DFT results

carbon diffusion via O-Si⁴⁺-O around site 79 in amorphous SiO$_2$ model A (Si-O-Si bond angles of 137° and 138°)
functional: HSE06
energy change in the hop: 0.0214 eV
migration barrier: 2.84 eV